Simulation summary

CHCOH adsorbed on Ru(0001) was studied in detailed balance with unit sticking on rev-vdW-DF2 (remark: this method missed its lab check on binding energies), where its log10 of the thermal desorption rate constant k_des in s⁻¹ at 200 °C equals -20.5, its log10 of the thermal desorption rate constant k_des in s⁻¹ at 300 °C equals -13.8 and its log10 of the thermal desorption rate constant k_des in s⁻¹ at 400 °C equals -9.2.
Within detailed balance with unit sticking on optB88-vdW//rev-vdW-DF2, MoOBr3/t-MoSi2(112) (Si-terminated) (remark: the same calculation in rev-vdW-DF2 missed its lab check on binding energies; some starts fell apart, so it may be short-lived) is found to have a log10 of the thermal desorption rate constant k_des in s⁻¹ at 200 °C of -18.6, a log10 of the thermal desorption rate constant k_des in s⁻¹ at 300 °C of -12.0 and a log10 of the thermal desorption rate constant k_des in s⁻¹ at 400 °C of -7.5.
Within detailed balance with unit sticking on optB88-vdW//rev-vdW-DF2, CH2CNH adsorbed on the Cu(111) surface (remark: the same calculation in rev-vdW-DF2 missed its lab check on binding energies) is found to have a log10 of the thermal desorption rate constant k_des in s⁻¹ at 200 °C of 10.8, a log10 of the thermal desorption rate constant k_des in s⁻¹ at 300 °C of 12.0 and a log10 of the thermal desorption rate constant k_des in s⁻¹ at 400 °C of 12.8.
RuCp2 adsorbed on Ru/Si-terminated CsCl-type RuSi(110) was studied in detailed balance with unit sticking on r2SCAN+rVV10//rev-vdW-DF2 (remark: the same calculation in rev-vdW-DF2 missed its lab check on binding energies), where its log10 of the thermal desorption rate constant k_des in s⁻¹ at 200 °C equals 8.9, its log10 of the thermal desorption rate constant k_des in s⁻¹ at 300 °C equals 10.1 and its log10 of the thermal desorption rate constant k_des in s⁻¹ at 400 °C equals 10.9.
Within detailed balance with unit sticking on r2SCAN+rVV10//rev-vdW-DF2, CH3CHCH2 adsorbed on the Rh(211) surface (remark: the same calculation in rev-vdW-DF2 missed its lab check on binding energies; the slab's lower magnetic state isn't used) is found to have a log10 of the thermal desorption rate constant k_des in s⁻¹ at 200 °C of -3.3, a log10 of the thermal desorption rate constant k_des in s⁻¹ at 300 °C of 0.3 and a log10 of the thermal desorption rate constant k_des in s⁻¹ at 400 °C of 2.7.
cyclo-C(CH3)CH2CH2CH2CH adsorbed on Pt(111) was studied in detailed balance with unit sticking on r2SCAN+rVV10//rev-vdW-DF2 (remark: the same calculation in rev-vdW-DF2 missed its lab check on binding energies), where its log10 of the thermal desorption rate constant k_des in s⁻¹ at 200 °C equals -1.9, its log10 of the thermal desorption rate constant k_des in s⁻¹ at 300 °C equals 1.6 and its log10 of the thermal desorption rate constant k_des in s⁻¹ at 400 °C equals 4.1.
Within detailed balance with unit sticking on optB88-vdW//rev-vdW-DF2, MoO2F adsorbed on the Mo(321) surface (remark: the same calculation in rev-vdW-DF2 missed its lab check on binding energies) is found to have a log10 of the thermal desorption rate constant k_des in s⁻¹ at 200 °C of -45.8, a log10 of the thermal desorption rate constant k_des in s⁻¹ at 300 °C of -34.6 and a log10 of the thermal desorption rate constant k_des in s⁻¹ at 400 °C of -26.7.
Co(acac)2 adsorbed on Co/Si-terminated CoSi(100) (acac: acetylacetonate) was studied in detailed balance with unit sticking on optB88-vdW//rev-vdW-DF2 (remark: the same calculation in rev-vdW-DF2 missed its lab check on binding energies), where its log10 of the thermal desorption rate constant k_des in s⁻¹ at 200 °C equals -12.1, its log10 of the thermal desorption rate constant k_des in s⁻¹ at 300 °C equals -6.6 and its log10 of the thermal desorption rate constant k_des in s⁻¹ at 400 °C equals -2.8.
Within detailed balance with unit sticking on optB88-vdW//rev-vdW-DF2, PH3 adsorbed on Al/Rh-terminated RhAl(110) (remark: the same calculation in rev-vdW-DF2 missed its lab check on binding energies) is found to have a log10 of the thermal desorption rate constant k_des in s⁻¹ at 200 °C of 0.3, a log10 of the thermal desorption rate constant k_des in s⁻¹ at 300 °C of 2.9 and a log10 of the thermal desorption rate constant k_des in s⁻¹ at 400 °C of 4.7.
Within detailed balance with unit sticking on rev-vdW-DF2, Al(CH3)Br2 adsorbed on an aluminum-terminated γ-TiAl(110) slab (remark: this method missed its lab check on binding energies; some starts fell apart, so it may be short-lived) is found to have a log10 of the thermal desorption rate constant k_des in s⁻¹ at 200 °C of -1.1, a log10 of the thermal desorption rate constant k_des in s⁻¹ at 300 °C of 2.0 and a log10 of the thermal desorption rate constant k_des in s⁻¹ at 400 °C of 4.2.
Within detailed balance with unit sticking on rev-vdW-DF2, BH2Br adsorbed on the W(110) surface (remark: this method missed its lab check on binding energies) is found to have a log10 of the thermal desorption rate constant k_des in s⁻¹ at 200 °C of -15.1, a log10 of the thermal desorption rate constant k_des in s⁻¹ at 300 °C of -9.5 and a log10 of the thermal desorption rate constant k_des in s⁻¹ at 400 °C of -5.6.
Within detailed balance with unit sticking on rev-vdW-DF2, surface-bound SiCl2F2 on silicon-terminated Mo3Si(110) (remark: this method missed its lab check on binding energies) is found to have a log10 of the thermal desorption rate constant k_des in s⁻¹ at 200 °C of 13.0, a log10 of the thermal desorption rate constant k_des in s⁻¹ at 300 °C of 13.4 and a log10 of the thermal desorption rate constant k_des in s⁻¹ at 400 °C of 13.7.
CH3Br on Si-terminated TiSi(210) (b < c < a setting) was studied in detailed balance with unit sticking on optB88-vdW//rev-vdW-DF2 (remark: the same calculation in rev-vdW-DF2 missed its lab check on binding energies), where its log10 of the thermal desorption rate constant k_des in s⁻¹ at 200 °C equals 6.9, its log10 of the thermal desorption rate constant k_des in s⁻¹ at 300 °C equals 8.3 and its log10 of the thermal desorption rate constant k_des in s⁻¹ at 400 °C equals 9.2.
Within detailed balance with unit sticking on rev-vdW-DF2, SiF2 adsorbed on the (010) surface of NiSi with mixed Ni/Si termination (lattice parameters b < a < c) (remark: this method missed its lab check on binding energies; some starts fell apart, so it may be short-lived) is found to have a log10 of the thermal desorption rate constant k_des in s⁻¹ at 200 °C of -5.1, a log10 of the thermal desorption rate constant k_des in s⁻¹ at 300 °C of -1.3 and a log10 of the thermal desorption rate constant k_des in s⁻¹ at 400 °C of 1.3.
AlHF2 adsorbed on Al/Ni-terminated NiAl(110) was studied in detailed balance with unit sticking on RPBE//rev-vdW-DF2 (remark: the same calculation in rev-vdW-DF2 missed its lab check on binding energies), where its log10 of the thermal desorption rate constant k_des in s⁻¹ at 200 °C equals 3.7, its log10 of the thermal desorption rate constant k_des in s⁻¹ at 300 °C equals 6.0 and its log10 of the thermal desorption rate constant k_des in s⁻¹ at 400 °C equals 7.6.
Within detailed balance with unit sticking on rev-vdW-DF2, SiH3N(C(CH3)(NCH(CH3)2))(CH(CH3)2) adsorbed on Co/Si-terminated CoSi2(110) (remark: this method missed its lab check on binding energies; some starts fell apart, so it may be short-lived) is found to have a log10 of the thermal desorption rate constant k_des in s⁻¹ at 200 °C of 11.1, a log10 of the thermal desorption rate constant k_des in s⁻¹ at 300 °C of 12.3 and a log10 of the thermal desorption rate constant k_des in s⁻¹ at 400 °C of 13.1.
Within detailed balance with unit sticking on RPBE//rev-vdW-DF2, atomic Br adsorbate on the Al3Ta(110) surface with Al termination (remark: the same calculation in rev-vdW-DF2 missed its lab check on binding energies) is found to have a log10 of the thermal desorption rate constant k_des in s⁻¹ at 200 °C of -18.1, a log10 of the thermal desorption rate constant k_des in s⁻¹ at 300 °C of -12.6 and a log10 of the thermal desorption rate constant k_des in s⁻¹ at 400 °C of -8.7.
Within detailed balance with unit sticking on optB88-vdW//rev-vdW-DF2, Mo(N(CH3)2)4 adsorbed on Mo/N-terminated β-Mo2N(001) (remark: the same calculation in rev-vdW-DF2 missed its lab check on binding energies) is found to have a log10 of the thermal desorption rate constant k_des in s⁻¹ at 200 °C of -20.5, a log10 of the thermal desorption rate constant k_des in s⁻¹ at 300 °C of -13.0 and a log10 of the thermal desorption rate constant k_des in s⁻¹ at 400 °C of -7.7.
Within detailed balance with unit sticking on r2SCAN+rVV10//rev-vdW-DF2, Sc(Me-amd)3 adsorbed on Al/Sc-terminated Al3Sc(111) (Me-amd: N,N'-dimethylacetamidinate) (remark: the same calculation in rev-vdW-DF2 missed its lab check on binding energies) is found to have a log10 of the thermal desorption rate constant k_des in s⁻¹ at 200 °C of -5.1, a log10 of the thermal desorption rate constant k_des in s⁻¹ at 300 °C of -0.2 and a log10 of the thermal desorption rate constant k_des in s⁻¹ at 400 °C of 3.2.
Within detailed balance with unit sticking on optB88-vdW//rev-vdW-DF2, SiH(CH3)3 adsorbed on the Ni(111) surface (remark: the same calculation in rev-vdW-DF2 missed its lab check on binding energies) is found to have a log10 of the thermal desorption rate constant k_des in s⁻¹ at 200 °C of 9.7, a log10 of the thermal desorption rate constant k_des in s⁻¹ at 300 °C of 10.6 and a log10 of the thermal desorption rate constant k_des in s⁻¹ at 400 °C of 11.2.
Within detailed balance with unit sticking on r2SCAN+rVV10//rev-vdW-DF2, CH3OH adsorbed on the Ir(111) surface (remark: the same calculation in rev-vdW-DF2 missed its lab check on binding energies) is found to have a log10 of the thermal desorption rate constant k_des in s⁻¹ at 200 °C of 7.5, a log10 of the thermal desorption rate constant k_des in s⁻¹ at 300 °C of 9.0 and a log10 of the thermal desorption rate constant k_des in s⁻¹ at 400 °C of 10.0.
Within detailed balance with unit sticking on r2SCAN+rVV10//rev-vdW-DF2, CH3CCH* on the Si-terminated RhSi(011) surface (MnP structure type, axes b < a < c) (remark: the same calculation in rev-vdW-DF2 missed its lab check on binding energies) is found to have a log10 of the thermal desorption rate constant k_des in s⁻¹ at 200 °C of -5.8, a log10 of the thermal desorption rate constant k_des in s⁻¹ at 300 °C of -1.7 and a log10 of the thermal desorption rate constant k_des in s⁻¹ at 400 °C of 1.2.
HCN adsorbed on Si-terminated HfSi(210) (axes b < c < a) was studied in detailed balance with unit sticking on rev-vdW-DF2 (remark: this method missed its lab check on binding energies), where its log10 of the thermal desorption rate constant k_des in s⁻¹ at 200 °C equals -1.5, its log10 of the thermal desorption rate constant k_des in s⁻¹ at 300 °C equals 1.7 and its log10 of the thermal desorption rate constant k_des in s⁻¹ at 400 °C equals 4.0.
NH3 on the mixed aluminum/iridium-terminated IrAl (110) surface was studied in detailed balance with unit sticking on rev-vdW-DF2 (remark: this method missed its lab check on binding energies), where its log10 of the thermal desorption rate constant k_des in s⁻¹ at 200 °C equals 6.6, its log10 of the thermal desorption rate constant k_des in s⁻¹ at 300 °C equals 8.1 and its log10 of the thermal desorption rate constant k_des in s⁻¹ at 400 °C equals 9.1.
surface-bound AlH3 on aluminum-terminated RuAl(100) was studied in detailed balance with unit sticking on rev-vdW-DF2 (remark: this method missed its lab check on binding energies), where its log10 of the thermal desorption rate constant k_des in s⁻¹ at 200 °C equals -7.9, its log10 of the thermal desorption rate constant k_des in s⁻¹ at 300 °C equals -3.6 and its log10 of the thermal desorption rate constant k_des in s⁻¹ at 400 °C equals -0.6.
Within detailed balance with unit sticking on optB88-vdW//rev-vdW-DF2, CH3Cl adsorbed on the TiSi2 (131) facet terminated by silicon and titanium (C54 structure, a axis shortest, c axis longest) (remark: the same calculation in rev-vdW-DF2 missed its lab check on binding energies) is found to have a log10 of the thermal desorption rate constant k_des in s⁻¹ at 200 °C of 5.5, a log10 of the thermal desorption rate constant k_des in s⁻¹ at 300 °C of 7.1 and a log10 of the thermal desorption rate constant k_des in s⁻¹ at 400 °C of 8.2.
surface-bound NbI5 on silicon-terminated NbSi2(10-12) was studied in detailed balance with unit sticking on rev-vdW-DF2 (remark: this method missed its lab check on binding energies; some starts fell apart, so it may be short-lived), where its log10 of the thermal desorption rate constant k_des in s⁻¹ at 200 °C equals -18.7, its log10 of the thermal desorption rate constant k_des in s⁻¹ at 300 °C equals -12.3 and its log10 of the thermal desorption rate constant k_des in s⁻¹ at 400 °C equals -7.9.
Within detailed balance with unit sticking on RPBE//rev-vdW-DF2, surface-bound SiO on aluminum-terminated Al3Ti(110) (remark: the same calculation in rev-vdW-DF2 missed its lab check on binding energies; some starts fell apart, so it may be short-lived) is found to have a log10 of the thermal desorption rate constant k_des in s⁻¹ at 200 °C of -2.9, a log10 of the thermal desorption rate constant k_des in s⁻¹ at 300 °C of 0.5 and a log10 of the thermal desorption rate constant k_des in s⁻¹ at 400 °C of 2.8.
Within detailed balance with unit sticking on RPBE//rev-vdW-DF2, PtCl2 adsorbate on PtSi(011) with Si termination, indexed with axes b < a < c (remark: the same calculation in rev-vdW-DF2 missed its lab check on binding energies) is found to have a log10 of the thermal desorption rate constant k_des in s⁻¹ at 200 °C of -21.0, a log10 of the thermal desorption rate constant k_des in s⁻¹ at 300 °C of -14.5 and a log10 of the thermal desorption rate constant k_des in s⁻¹ at 400 °C of -10.0.
Within detailed balance with unit sticking on r2SCAN+rVV10//rev-vdW-DF2, NHNH_ad on N-term. ε-TaN(10-11) (remark: the same calculation in rev-vdW-DF2 missed its lab check on binding energies) is found to have a log10 of the thermal desorption rate constant k_des in s⁻¹ at 200 °C of -34.0, a log10 of the thermal desorption rate constant k_des in s⁻¹ at 300 °C of -25.1 and a log10 of the thermal desorption rate constant k_des in s⁻¹ at 400 °C of -18.8.
Within detailed balance with unit sticking on r2SCAN+rVV10//rev-vdW-DF2, atomic F adsorbed on Ni-terminated δ-Ni2Si(100) (axes b < a < c) (remark: the same calculation in rev-vdW-DF2 missed its lab check on binding energies) is found to have a log10 of the thermal desorption rate constant k_des in s⁻¹ at 200 °C of -33.9, a log10 of the thermal desorption rate constant k_des in s⁻¹ at 300 °C of -25.5 and a log10 of the thermal desorption rate constant k_des in s⁻¹ at 400 °C of -19.6.
SiF2 adsorbate on IrSi(011) with Si termination, indexed with axes b < a < c was studied in detailed balance with unit sticking on r2SCAN+rVV10//rev-vdW-DF2 (remark: the same calculation in rev-vdW-DF2 missed its lab check on binding energies), where its log10 of the thermal desorption rate constant k_des in s⁻¹ at 200 °C equals -18.4, its log10 of the thermal desorption rate constant k_des in s⁻¹ at 300 °C equals -12.3 and its log10 of the thermal desorption rate constant k_des in s⁻¹ at 400 °C equals -8.0.